DFT results

* Ba$_{2}$PtTe (space group R$\bar{3}$m): r²SCAN+rVV10 static dielectric constant ε$_{0}$ 15
* CaPb$_{2}$Cl$_{6}$ (space group P$\bar{6}$2m): HSE06 calculated min. direct gap 4.02 eV
* stannite Cu$_{2}$BeSnS$_{4}$: r²SCAN net spin moment 0.0 Bohr magnetons per atom
* WO(SeO3)2 (space group P1): r²SCAN+rVV10 net spin moment 0.0 Bohr magnetons per atom